Computed values

amorphous InGaZnO4 (cooled at 270 K/ps), Ga atom (bonded to 3 O; to 4 O without the defect; 1.80 Å from the defect) at an O vacancy (charge 0; the missing O was bonded to 2 Ga and 1 Zn; nearest metals Zn at 1.6 Å, Ga at 1.8 Å, Ga at 1.8 Å, Zn at 3.2 Å and In at 3.4 Å) by LAK on r²SCAN geometries (remark: such values missed their lab check; a learned potential made the glass) => ⁷¹Ga QCC (C_Q) 14.9 MHz